{"formula": "α-aluminium oxide", "sg": "R-3c", "case": "Ga-vacancy pair (Ga_Al–V_O), charge -1, spin 1/2, about C1 symmetry, nucleus: O with 4 Al at 1.85 to 2.01 Å, 2.95 Å from the atom with the most spin", "xc": "HSE", "principal component of A(¹⁷O) with the smallest absolute value [MHz]": -33.9, "principal component of A(¹⁷O) with the second-largest magnitude [MHz]": -34.0, "largest-magnitude principal value of the ¹⁷O hyperfine tensor [MHz]": -45.6, "core-polarisation term of the isotropic ¹⁷O HFCC [MHz]": 2.30}
{"formula": "monoclinic hafnium dioxide", "case": "Se on the O site, charge +1, spin 1/2, on the O site with 3 Hf at a mean 2.08 Å, about C1 symmetry, nucleus: O with 3 Hf at 2.08 to 2.19 Å, 2.55 Å from the atom with the most spin", "xc": "HSE", "remark": "this charge is never the stable one", "principal component of A(¹⁷O) with the smallest absolute value [MHz]": -5.03, "principal component of A(¹⁷O) with the second-largest magnitude [MHz]": -5.24, "largest-magnitude principal value of the ¹⁷O hyperfine tensor [MHz]": -29.0, "core-polarisation term of the isotropic ¹⁷O HFCC [MHz]": 6.49}